According to rev-vdW-DF2, CH4 adsorbed on Al-terminated Ni2Al3(10-11) has a change in zero-point vibrational energy (ZPVE) upon adsorption of 0.02 eV, a Bader charge on the adsorbate (net) of -0.04 e, a work-function difference between the surface with and without the adsorbate, one adsorbate per 1.21 nm² of -0.07 eV and a highest-frequency harmonic mode of the adsorbate of 3052 cm⁻¹.
According to rev-vdW-DF2, HiPr-amd adsorbed on Ni/Si-terminated NiSi(010) (axes b < a < c) (HiPr-amd: N,N'-diisopropylacetamidine) has a change in zero-point vibrational energy (ZPVE) upon adsorption of 0.03 eV, a Bader charge on the adsorbate (net) of -1.25 e, a work-function difference between the surface with and without the adsorbate, one adsorbate per 1.73 nm² of -0.88 eV and a highest-frequency harmonic mode of the adsorbate of 3324 cm⁻¹.
At the rev-vdW-DF2 level, CO adsorbed on the ZrAl3(110) surface, D0₂₃ structure, Al-terminated shows a change in zero-point vibrational energy (ZPVE) upon adsorption of 0.06 eV, a Bader charge on the adsorbate (net) of -0.71 e, a work-function difference between the surface with and without the adsorbate, one adsorbate per 1.47 nm² of 0.16 eV and a highest-frequency harmonic mode of the adsorbate of 1805 cm⁻¹.
At the rev-vdW-DF2 level, (CH3)3CNH2 adsorbed on Pt(111) shows a change in zero-point vibrational energy (ZPVE) upon adsorption of 0.05 eV, a Bader charge on the adsorbate (net) of 0.30 e, a work-function difference between the surface with and without the adsorbate, one adsorbate per 1.29 nm² of -1.23 eV and a highest-frequency harmonic mode of the adsorbate of 3335 cm⁻¹.
According to rev-vdW-DF2, Cu(hfac)2 adsorbed on Al/Cu-terminated θ-CuAl2(101) (hfac: hexafluoroacetylacetonate) (remark: a bond is so stretched that an adsorbate may be little more than its pieces; some starts fell apart, so it may be short-lived) has a change in zero-point vibrational energy (ZPVE) upon adsorption of -0.08 eV, a Bader charge on the adsorbate (net) of -3.04 e, a work-function difference between the surface with and without the adsorbate, one adsorbate per 1.88 nm² of 0.26 eV and a highest-frequency harmonic mode of the adsorbate of 3144 cm⁻¹.
At the rev-vdW-DF2 level, cyclo[C(CHCH3)CHCHCHCH] adsorbed on Co/Si-terminated CoSi2(110) shows a change in zero-point vibrational energy (ZPVE) upon adsorption of 0.03 eV, a Bader charge on the adsorbate (net) of -2.30 e, a work-function difference between the surface with and without the adsorbate, one adsorbate per 1.21 nm² of -0.73 eV and a highest-frequency harmonic mode of the adsorbate of 3028 cm⁻¹.
At the rev-vdW-DF2 level, HF* on Rh(100) shows a change in zero-point vibrational energy (ZPVE) upon adsorption of 0.01 eV, a Bader charge on the adsorbate (net) of -0.09 e, a work-function difference between the surface with and without the adsorbate, one adsorbate per 1.16 nm² of 0.34 eV and a highest-frequency harmonic mode of the adsorbate of 3455 cm⁻¹.
According to rev-vdW-DF2, PF3 adsorbed on the (100) facet of NiAl with Al as the terminating layer has a change in zero-point vibrational energy (ZPVE) upon adsorption of -0.02 eV, a Bader charge on the adsorbate (net) of -1.85 e, a work-function difference between the surface with and without the adsorbate, one adsorbate per 1.0 nm² of 0.37 eV and a highest-frequency harmonic mode of the adsorbate of 735 cm⁻¹.
According to rev-vdW-DF2, Al(C2H5)3 adsorbed on Al/Cu-terminated η2-CuAl(001) (axes b < c < a) (remark: some starts fell apart, so it may be short-lived) has a change in zero-point vibrational energy (ZPVE) upon adsorption of 0.01 eV, a Bader charge on the adsorbate (net) of -0.30 e, a work-function difference between the surface with and without the adsorbate, one adsorbate per 1.23 nm² of -0.36 eV and a highest-frequency harmonic mode of the adsorbate of 3017 cm⁻¹.
At the rev-vdW-DF2 level, C2H2 on the Si/Ti-terminated C54 TiSi2(131) surface (a < b < c setting) shows a change in zero-point vibrational energy (ZPVE) upon adsorption of 0.11 eV, a Bader charge on the adsorbate (net) of -1.61 e, a work-function difference between the surface with and without the adsorbate, one adsorbate per 1.11 nm² of -0.17 eV and a highest-frequency harmonic mode of the adsorbate of 3010 cm⁻¹.
At the rev-vdW-DF2 level, AlHCl2* on Al/Ru-terminated RuAl(110) (remark: some starts fell apart, so it may be short-lived) shows a change in zero-point vibrational energy (ZPVE) upon adsorption of 0.01 eV, a Bader charge on the adsorbate (net) of 0.13 e, a work-function difference between the surface with and without the adsorbate, one adsorbate per 1.01 nm² of 0.46 eV and a highest-frequency harmonic mode of the adsorbate of 1675 cm⁻¹.